{"formula": "Y2PdRh", "sg": "P4/mmm", "xc": "BEEF-vdW", "formation energy [eV atom⁻¹]": -0.89}
{"formula": "TiTa2Ru", "sg": "I4/mmm", "xc": "HSE06 hybrid DFT", "remark": "doubtful: it includes the strain energy of another functional's geometry", "formation energy [eV atom⁻¹]": -0.45}
{"formula": "Ni8Al3C", "sg": "P422", "xc": "r2SCAN meta-GGA", "formation energy [eV atom⁻¹]": 0.00}
{"formula": "Cs2SnBrCl3I2", "sg": "Fmm2", "xc": "r2SCAN meta-GGA", "formation energy [eV atom⁻¹]": -1.56}
{"formula": "CoAs", "sg": "Pnma", "xc": "HSE06 hybrid DFT", "formation energy [eV atom⁻¹]": -0.10, "experiment": "formation enthalpy -56.9 kJ/mol"}
{"formula": "Y3Hf2ZrP6", "sg": "C2/m", "xc": "HSE06 hybrid DFT", "formation energy [eV atom⁻¹]": -1.66}
{"formula": "LaZnGa2", "sg": "P4/mmm", "xc": "HSE06 hybrid DFT", "formation energy [eV atom⁻¹]": -0.42}
{"formula": "Na8SF6", "sg": "R-3", "xc": "PET-MAD-S 1.6 (machine-learned potential)", "formation energy [eV atom⁻¹]": -2.51}
{"formula": "Cd3Zn2Se2Te3", "sg": "R3m", "xc": "r2SCAN meta-GGA", "formation energy [eV atom⁻¹]": -0.64}
{"formula": "NiSiGe", "sg": "F-43m", "xc": "r2SCAN meta-GGA", "formation energy [eV atom⁻¹]": -0.19}
{"formula": "AlN", "sg": "P4_2/mnm", "xc": "RPA@r2SCAN", "formation energy [eV atom⁻¹]": -1.58, "experiment": "AlN (P63mc): formation enthalpy -76.5 kcal/mol (298 K)"}
{"formula": "alpha-TiAu", "xc": "r2SCAN+rVV10", "remark": "doubtful: it includes the strain energy of another functional's geometry", "formation energy [eV atom⁻¹]": -0.48}
{"formula": "Sn2GeSi", "sg": "Pmm2", "xc": "SCAN", "remark": "doubtful: it includes the strain energy of another functional's geometry", "formation energy [eV atom⁻¹]": 0.14}
{"formula": "SrCaSi4", "sg": "I-4m2", "xc": "r2SCAN+SOC", "formation energy [eV atom⁻¹]": -0.40}
{"formula": "PbHgTeSe", "sg": "Cm", "xc": "DFT (PBEsol)", "formation energy [eV atom⁻¹]": -0.18}
{"formula": "Mg2Sc2Pd", "sg": "I4/mmm", "xc": "DFT (PBEsol)", "formation energy [eV atom⁻¹]": -0.37}